{"formula": "Ge5Si9", "sg": "No. 160", "xc": "GGA-PBE", "calculated minimum direct band gap [eV]": 0.814}
{"formula": "Mg3Al", "sg": "No. 221", "xc": "GGA-PBE", "near-Fermi-level density of states (DOS, window half-width ≈ 0.2 eV) [states/eV per atom]": 0.410, "mean Fermi velocity ⟨v_F⟩ [10⁵ m/s]": 10.09, "polycrystalline shear modulus in the Voigt-Reuss-Hill approximation [GPa]": 23.39, "E_Hill [GPa]": 59.73, "elastic stiffness coefficient c11 [GPa]": 70.89, "elastic stiffness coefficient c12 [GPa]": 31.56}
{"formula": "Nd3Mn2Sn7", "sg": "Cmmm", "xc": "GGA-PBE", "formation energy from the elements [eV/atom]": -0.39}
{"formula": "Y2ScInN4", "sg": "No. 10", "case": "under biaxial strain of -1% in the (010) plane", "xc": "GGA-PBEsol", "lowest Γ-point phonon frequency excluding acoustic modes (imaginary reported as negative) [cm^-1]": 111.6}
{"formula": "Cs6AuCuO2", "sg": "No. 187", "case": "under biaxial strain of +0.5% in the (0001) plane", "xc": "GGA-PBEsol", "remark": "doubtful", "mean in-plane stress σ_∥ (positive = tensile) [GPa]": 0.161}
{"formula": "Pt3S2Se4", "sg": "No. 12", "case": "under biaxial strain of -2.4% in the (001) plane", "xc": "PBE+D3(BJ)", "atomic volume [Å³/atom]": 19.0}
{"formula": "stannic selenide", "case": "2D slab", "xc": "optB88-vdW", "conduction-band effective mass [m0]": 0.34}
{"formula": "WMoS3Se", "sg": "No. 156", "xc": "GW (G₀W₀@PBEsol)", "calculated electronic band gap [eV]": 1.19}